First-principles data

PET-OMat-S (machine-learned potential) gives Sc4PtCu2Ga (R-3m) a lowest optical phonon at the zone centre (negative if imaginary) of 57.04 cm⁻¹.

HSE06 predicts that a two-dimensional crystal of C3NH5Br (remark: without LO-TO splitting) has a highest zone-center phonon frequency of 3219 cm⁻¹.

r2SCAN gives tetragonal CuInSn (No. 131) a computed band gap of 0.00 eV.

PET-MAD-S 1.6 (machine-learned potential) gives cubic Rh12TiV3 (No. 229) a shear modulus (Hill average) of 135.9 GPa, a Young's modulus (Hill average) of 341.4 GPa, an elastic constant C11 of 359.5 GPa, an elastic constant C12 of 169.7 GPa, an elastic constant C44 of 172.9 GPa and a Poisson's ratio (Hill average) of 0.256.